Simulation summary

DFT-LDA gives Al2WO6 (space group P-31m, #162) a m_e* of 1.44 m₀.
hybrid DFT (HSE06) gives ordered SrZn0.5Cd0.5OS (space group Cm, #8) a m_e* of 0.29 m₀.
hybrid DFT (HSE06) gives ordered MgYCuAs0.5P1.5 (space group Cm, #8) (remark: doubtful) a m_e* of 0.49 m₀.
hybrid DFT (HSE06) predicts that ordered AgAl0.5Ga0.5S1.5Te0.5 (space group P1, #1) has a m_e* of 0.19 m₀.
DFT (PBEsol) gives Cu2Hg2Sc2TeS5 (space group P1) a m_e* of 0.27 m₀.
TPSS predicts that InAl2AsPSb (space group C2) has a m_e* of 0.11 m₀.
DFT (PBEsol) predicts that Li3Ag2AuF6 (space group C2/m, #12) has a m_e* of 1.15 m₀.
HSE06+D3(BJ) predicts that Zr2PtS4Se2 (space group C2/m, #12) (remark: doubtful) has a m_e* of 0.40 m₀.
DFT (r2SCAN) gives Ca2HgI4 (space group R-3m) a m_e* of 0.83 m₀.
DFT (PBEsol) gives ordered Mg0.25Cd0.25Zn0.5S (space group R3m, #160) a m_e* of 0.17 m₀.
r2SCAN+D4 gives B4PAsSb2 (space group Pmm2, #25) a m_e* of 0.33 m₀.
DFT-LDA predicts that Pb2SrS3 (space group Immm) has a m_e* of 0.23 m₀.
SOGGA gives CaGe2Br6 (space group R-3m) a m_e* of 0.39 m₀.
PBEsol+U gives Cs2NaLiMn2Te4 (space group C222) (remark: not the ground state) a m_e* of 0.18 m₀.
MN12-L gives KTaN2 (space group I-42d, #122) a m_e* of 0.55 m₀.
DFT (r2SCAN) gives Li2ScGaSe4 (space group I-4, #82) a m_e* of 0.74 m₀.
mBJ predicts that ordered Mg0.25Cd0.75Se0.25Te0.75 (space group Cm, #8) has a m_e* of 0.18 m₀.
r2SCAN+D3(BJ) gives ordered Hg0.25Zn0.75Te0.25S0.75 (space group Cm, #8) a m_e* of 0.14 m₀.
DFT (r2SCAN) predicts that LuAuTe2 (space group R-3m, #166) has a m_e* of 0.24 m₀.
DFT (PBEsol) predicts that ordered BeGe0.5Si0.5P2 (space group I-4, #82) has a m_e* of 0.32 m₀.
DFT (r2SCAN) predicts that CuAgGe2N2O2 (space group Pm) has a m_e* of 0.48 m₀.
optB88-vdW gives ordered InCl0.4Br0.6 (space group C2/m, #12) (remark: doubtful) a m_e* of 0.29 m₀.
rVV10 predicts that Al2Se2ClBr (space group Cm) has a m_e* of 0.43 m₀.
vdW-DF2 gives Y5InN6 (space group P2/m, #10) a m_e* of 0.28 m₀.
DFT (r2SCAN) predicts that MgTlAlSeTe3 (space group P1, #1) has a m_e* of 0.37 m₀.
rMGGAC predicts that SrCa2P2 (space group P-3m1, #164) (remark: doubtful: the run may have ended in a false, metastable or unconverged electronic or spin state) has a m_e* of 0.74 m₀.
PBEsol+D3(BJ) gives RbCdP (space group P-6m2) a m_e* of 0.06 m₀.
optPBE-vdW gives MgSbAs (space group Pna2_1, #33) a m_e* of 0.45 m₀.
DFT-LDA predicts that BeMg2ZnS4 (space group P-42m, #111) has a m_e* of 0.27 m₀.
optB88-vdW gives Mg2SeTe (space group R-3m) a m_e* of 0.23 m₀.
PBEsol+D3(BJ) predicts that Li2CuGaF6 (space group C2/m, #12) has a m_e* of 0.85 m₀.
DFT (r2SCAN) gives GaSbTeO6 (space group P312, #149) a m_e* of 0.37 m₀.